Simulation summary

Compound, Case, Method, Remark, Core-level Hf 4f7/2 binding-energy shift (relative to the substrate's own line) [eV]
clean monoclinic HfO2(001) slab, "surface Hf atom (bonded to 5 O, and to O of the adsorbate; 0.8 Å below the adsorbate-free surface's top heavy atom) beside adsorbed atomic O, coverage 0.95 per nm²", HSE06 ΔSCF on r2SCAN+rVV10 geometries, "its lab check passed, but had no case like this; the surface is metastable, as it has a lower form; less sure for a transition metal in a compound", 0.15